Computed values

compound	space group	system	theory	net spin on the atom (in its Voronoi cell) [electrons]
HfSiO₄	I4₁/amd, No. 141	silicon-silicon pair (SiHf–SiHf), charge +1, spin 1/2, about C1 symmetry, nucleus: Si with 4 O at 1.59 to 1.68 Å, part of the defect, 3.97 Å from the atom with the most spin	hybrid DFT (HSE06)	0.000